First-principles data

Crystal, Space group, Case, Theory, Remark, Mean outward shift of the defect site's first shell of neighbours [Å], Largest shift of a host atom [Å]
VHf₂TaC₄, No. 166, "neutral vanadium vacancy (Vac_V), 32-atom simulation cell", DFT-r2SCAN, -, 0.079, 0.084
Hf₅Ga₂N₃, No. 166, "neutral Ga on the N site (GaN) (site 1 of 2), 40-atom simulation cell", DFT-r2SCAN, -, 0.182, 0.185
Mo₂SSe₂Te, No. 31, "neutral Te vacancy (VTe), 24-atom simulation cell", r2SCAN+rVV10, -, -0.077, 0.104
Pb₄S₂SeTe, No. 5, "neutral Te on the Pb site (TePb) (next to 3 S, 1 Se and 2 Te), 32-atom simulation cell", DFT-HSE06, -, 0.084, 0.642
Yb2CdS4, I41/amd, "neutral Cd-on-S antisite, 28-atom cell", DFT-r2SCAN, doubtful: a label or description may not fit the structure that was computed, 0.622, 1.699
KBaHgSb, No. 216, "neutral Ba vacancy (VBa), 32-atom simulation cell", DFT-r2SCAN, -, -0.603, 1.213
LaNi₂GeN, No. 15, "neutral N vacancy (VN), 30-atom simulation cell", DFT-r2SCAN, -, 0.330, 0.331
CaCuIn4, P21/m, "neutral In-on-Cu antisite, 24-atom cell", DFT-PBEsol, -, 0.209, 0.250
Y₂InAlN₄, No. 6, "neutral Al vacancy (VAl), 32-atom simulation cell", DFT-HSE06, -, 0.478, 0.757
YScPd2, Fm-3m, "neutral Sc vacancy, 32-atom cell", DFT-r2SCAN, -, 0.223, 0.223
Gd3InO6, Cmc21, "neutral In-on-Gd antisite (site 1 of 2), 40-atom cell", DFT-PBEsol, -, -0.058, 0.094
Ag₂SiTe₃, No. 14, "neutral Si vacancy (VSi), 24-atom simulation cell", DFT-PBEsol, -, -0.275, 0.987
CdHgZn2S4, P-42m, "neutral Hg-on-Zn antisite, 32-atom cell", DFT-r2SCAN, -, 0.196, 0.196
GeSi7, Pmn21, "neutral Ge vacancy, 32-atom cell", DFT-r2SCAN, -, -0.585, 2.111
InGa3As3Sb, Pm, "neutral Sb-on-As antisite (next to 3 Ga and 1 In), 32-atom cell", DFT-r2SCAN, -, 0.134, 0.140
NaAgCl6, P-1, "neutral Cl vacancy (3-fold site), 32-atom cell", rVV10, -, 0.167, 1.063